Calculated properties

* CaTiAsBr (Pmm2), same cell size and shape as CaTiAsI: GGA-PBE (remark: doubtful) DOS near EF (about ±0.2 eV) 0.325 states/eV per atom, spin polarization near the Fermi level 96.73 %
* MnNBr (Cmmm), under 6 GPa pressure: GGA-PBE DOS near EF (about ±0.2 eV) 0.474 states/eV per atom, spin polarization near the Fermi level 53.02 %, maximum local spin moment 2.718 μB
* PtNiAl₂ intermetallic (P4/mmm), under +1.12% shear between [010] and [001]: GGA-PBEsol DOS near EF (about ±0.2 eV) 0.381 states/eV per atom, average vF 7.574 10⁵ m/s, strain energy 0.560 meV/atom, τ_shear 1.185 GPa
* vanadium molybdenum chloride (VMoCl₆) (P3̄1m): optB88-vdW DOS near EF (about ±0.2 eV) 0.606 states/eV per atom, spin polarization near the Fermi level 78.50 %, maximum local spin moment 1.625 μB
* Ag (Im-3m): GGA-PBE (remark: doubtful) DOS near EF (about ±0.2 eV) 0.290 states/eV per atom
* HfZr2TiN4 (Pmm2), +2% biaxial strain in the (001) plane, other dimensions held: SCAN (remark: doubtful: the k-mesh, or the interpolation on it, may be too coarse) DOS near EF (about ±0.2 eV) 0.303 states/eV per atom
* PdAu intermetallic (R3̄m), (0001) biaxial strain, ε = -1%: GGA-PBE DOS near EF (about ±0.2 eV) 0.625 states/eV per atom, average vF 5.303 10⁵ m/s
* δ-TiH₂ (Fm3̄m): LDA DOS near EF (about ±0.2 eV) 0.582 states/eV per atom, average vF 1.915 10⁵ m/s